Compound  Space group  System  Method  Remark  Result  experimental value
Cs2BaCl4  I4/mmm, no. 139  -  HSE06  -  computed smallest direct gap 5.871 eV  -
NbAgNi4  F-43m  -  HSE06  -  volume 12.4 Å³/atom  -
KSrRhH6  F-43m, no. 216  +3% biaxial strain in the (110) plane, other dimensions held  RS-DDH  -  computed smallest direct gap 5.603 eV  -
ordered CdS0.5Se0.5  I4_1/amd, no. 141  -  optB88-vdW  -  density of states within about 0.4 eV of the Fermi level 0.329 states/eV per atom  -
InGaO3  R3c, no. 161  -  r2SCAN  -  lattice constant a 5.253 Å; lattice constant c 13.80 Å; density 7.026 g/cm³; mean distance to the nearest neighbour 1.974 Å; shortest distance from O to its first shell of neighbours 1.939 Å; longest distance from O to its first shell of neighbours 2.248 Å  -
Sc2BiO2  I4/mmm, no. 139  -  r2SCAN  -  elastic constant C33 135.8 GPa; elastic constant C44 16.86 GPa; Poisson's ratio (Hill average) 0.315; longitudinal speed of sound in a polycrystal 4.563 km/s; transverse speed of sound in a polycrystal 2.371 km/s; elastic Debye temperature 306.5 K  -
ordered Ga0.8Al0.2P0.6As0.4  R3m, no. 160  +1.5% biaxial strain in the (10-10) plane  MACE-MPA-0+D3(BJ) (machine-learned potential)  -  energy relative to the unstrained cell 4.544 meV/atom; mean in-plane stress, positive in tension 2.260 GPa  -
TiNb2Ru3  P4/mmm  -  HSE06  -  computed band gap 0.00 eV  -
ScAlO3  P21/m  -  LDA  -  computed smallest direct gap 5.101 eV  -
In  I4/mmm  -1.5% biaxial strain in the (100) plane  rev-vdW-DF2  doubtful  energy relative to the unstrained cell 2.238 meV/atom  -
carborundum  Imm2, no. 44  at 5 GPa  GLLB-SC  -  computed smallest direct gap 2.277 eV  SiC (cubic, F-43m) at ambient pressure: smallest direct gap 6.0 eV (300 K)
Ga2SSe2  Imm2, no. 44  -  r2SCAN  -  computed smallest direct gap 1.871 eV  -
GeSi6C  P3m1, no. 156  -  LDA  -  density of states within about 0.2 eV of the Fermi level 0.107 states/eV per atom  -
LuTaO4  Cmc21  -  HSEsol  -  computed smallest direct gap 5.462 eV; hole mass (harmonic mean over directions) 1.764 m_e  -
Ag4Zn2Si2Se3S5  P1  +4.5% uniaxial strain along [100]  PBEsol  -  volume 21.7 Å³/atom  -
CaYCo2Ge2  P-3m1, no. 164  -  HSE06  -  computed band gap 0.00 eV  -
MgSc2SiO6  R3, no. 146  -  GW (G0W0 from HSE06)  -  computed band gap 7.93 eV  -
Hf3VC4  Pm-3m  -  HSE06  -  computed band gap 0.00 eV  -
Ta2Nb3WC4  Pm, no. 6  -  r2SCAN  -  density of states within about 0.4 eV of the Fermi level 0.426 states/eV per atom; shear modulus (Hill average) 142.7 GPa; Young's modulus (Hill average) 365.9 GPa; highest zone-centre vibration of the computed cell 654.5 cm⁻¹; energy of mixing from TaNb2C2 and TaW2C2 in the R-3m structure -0.875 meV/atom; Poisson's ratio (Hill average) 0.283  -
platinum diarsenide  Pa-3, no. 205  -  PET-MAD-S 1.6 (machine-learned potential)  -  mean lattice thermal conductivity at 300 K 22.09 W/(m K); mean lattice thermal conductivity at 300 K with a single isotope of each element 22.20 W/(m K)  thermal conductivity 40 W/(m K) (300 K)
Sn3S2Se4  P-3m1, no. 164  -  TM  -  computed band gap 0.79 eV  -
SrAu2MgSn  I-4m2, no. 119  -  PET-MAD-S 1.6 (machine-learned potential)  -  shear modulus (Hill average) 21.13 GPa; Young's modulus (Hill average) 57.33 GPa; elastic constant C11 89.55 GPa; elastic constant C12 43.79 GPa; elastic constant C13 61.74 GPa; elastic constant C33 90.49 GPa  -
SrHfPd2  P4/mmm, no. 123  -  SevenNet-l3i5 (machine-learned potential)  without LO-TO splitting  highest zone-center phonon frequency 158 cm-1  -
Fe2NiPb  F-43m, no. 216  -  PET-OMat-S (machine-learned potential)  -  lowest optical phonon at the zone centre (negative if imaginary) 147.3 cm⁻¹  -